{"compound": "Sr2Ag4GaAl3", "space_group": "P-4m2", "method": "r2SCAN", "hyperbolic window width [eV]": 0.00, "interband ε2 averaged over 800–2500 nm": 36}
{"compound": "MgPt2Zn", "space_group": "I4/mmm", "method": "r2SCAN", "hyperbolic window width [eV]": 0.00, "interband ε2 averaged over 800–2500 nm": 14}
{"compound": "Sc₅MgZn₄", "space_group": "P4/mmm", "method": "r2SCAN", "hyperbolic window width [eV]": 0.00, "interband ε2 averaged over 800–2500 nm": 22}
{"compound": "Sr₃In₂Ga₄", "space_group": "C2/m", "method": "r2SCAN", "hyperbolic window width [eV]": 0.00, "interband ε2 averaged over 800–2500 nm": 16}
{"compound": "La₅PS₄", "space_group": "I4/mmm", "method": "r2SCAN+rVV10", "hyperbolic window width [eV]": 0.00, "interband ε2 averaged over 800–2500 nm": 3.4}
{"compound": "TiPd₄Au₂", "space_group": "C2/m", "method": "r2SCAN", "hyperbolic window width [eV]": 0.00, "interband ε2 averaged over 800–2500 nm": 43}
{"compound": "MgZn₃Al₂", "space_group": "C2/c", "method": "r2SCAN", "hyperbolic window width [eV]": 0.00, "interband ε2 averaged over 800–2500 nm": 59}
{"compound": "InTe3", "space_group": "Cmcm", "method": "r2SCAN+rVV10", "hyperbolic window width [eV]": 0.75, "interband ε2 averaged over 800–2500 nm": 27}